crystal	symmetry	theory	E_form [eV per atom]
GdYCo₄B₄	P4/mmm	DFT (r2SCAN)	-0.5
Na₄Cu₃FeO₈	R3̄m	r²SCAN+U	-1.3
K₂Zr₂O₅	Pnna	DFT (r2SCAN)	-3.1
Ag₂MgSiSe₃S	Cm	DFT (r2SCAN)	-0.6
Hf4ON	P21/c	DFT (r2SCAN)	-1.6
Mn₂Fe₃Al₄	P3̄m1	DFT (r2SCAN)	-0.2
Si₂Te	Cmcm	HSE06+D3	0.0
Y₄Hf₃O₁₂	P1̄	DFT (r2SCAN)	-3.9